Computed values

[HSE] monoclinic BiLuO3 (C2/c), point defect Bi_Lu, multiplicity 4, Wyckoff letter c, fractional position 0.25, 0.25, 0 (remark: further charges may be stable): (2+/0) thermodynamic transition level above the valence band edge = 1.71 eV, (2+/0) thermodynamic transition level below the conduction band edge = 2.39 eV